Calculated properties

crystal, symmetry, theory, result, experiment
trigonal AlSBr, P3m1, r2SCAN+rVV10, density 3.11 g/cm³; energy above competing phases 31 meV/atom; cohesive energy 4.00 eV/atom, -
CrB-type YSi, Cmcm, PBE, density 4.48 g/cm³; energy above competing phases -86 meV/atom; cohesive energy 5.23 eV/atom; states at Fermi level 0.53 per eV per atom, density = 4.53 g/cm³ (X-ray)
monoclinic FeCr5S8, P2/m, r2SCAN, density 4.01 g/cm³; energy above competing phases 17 meV/atom; cohesive energy 4.23 eV/atom; states at Fermi level 0.24 per eV per atom, -
brownmillerite Ca2MnAlO5, -, r2SCAN+U, density 3.73 g/cm³; energy above competing phases -6 meV/atom; states at Fermi level 0.06 per eV per atom, -